Simulation summary

At the RPBE on rescaled r2SCAN geometries level, a free-standing 1.86 nm thick (111) film of nickel disilicide (NiSi$_2$) [Fm$\bar{3}$m] (18 atomic layers, both faces Si-terminated and cut 0.78 Å above the next Ni layer, 300 K, current along [10-1]) (remark: not checked against measurements) shows a ballistic conductance per unit width of 13.1 G₀/nm, a G$_{ballistic}$/A of 0.533 ×10¹⁵ S/m², a specific ballistic conductance (G/A) divided by its bulk value of 0.896 and a conductivity relative to bulk at the same constant relaxation time of 0.649.

At the PBEsol + non-self-consistent spin-orbit coupling on rescaled r2SCAN geometries level, a free-standing 1.77 nm thick (001) film of niobium arsenide (NbAs) [I4$_1$md] (12 atomic layers, unlike faces with the top one Nb-terminated, with 8.3 N atoms/nm² adsorbed in an ordered layer on the top face, 300 K, current along the less conductive in-plane <100> axis) (remark: not checked against measurements) shows a ballistic conductance per unit width of 6.49 G₀/nm, a G$_{ballistic}$/A of 0.287 ×10¹⁵ S/m², a specific ballistic conductance (G/A) divided by its bulk value of 6.18 and a conductivity relative to bulk at the same constant relaxation time of 5.37.

According to r²SCAN, a free-standing 0.22 nm thick (111) film of metallic rhodium (Rh) [Fm$\bar{3}$m] (1 atomic layer, 300 K, current along [1-21]) (remark: not checked against measurements; magnetic here, unlike the bulk, perhaps spuriously) has a G$_{ball}$/W (ΔE$_F$ = -0.2 eV) of 8.98 G₀/nm, a G$_{ball}$/W (ΔE$_F$ = -0.1 eV) of 9.00 G₀/nm, a G$_{ball}$/W (ΔE$_F$ = +0.1 eV) of 9.09 G₀/nm and a G$_{ball}$/W (ΔE$_F$ = +0.2 eV) of 8.97 G₀/nm.

According to PBEsol on rescaled r2SCAN geometries, a free-standing 1.82 nm thick (111) film of molybdenum (Mo) [Im$\bar{3}$m] (20 atomic layers, 300 K, current along [1-21]) (remark: not checked against measurements) has a ballistic conductance per unit width of 9.66 G₀/nm, a G$_{ballistic}$/A of 0.415 ×10¹⁵ S/m², a specific ballistic conductance (G/A) divided by its bulk value of 0.324 and a conductivity relative to bulk at the same constant relaxation time of 0.143.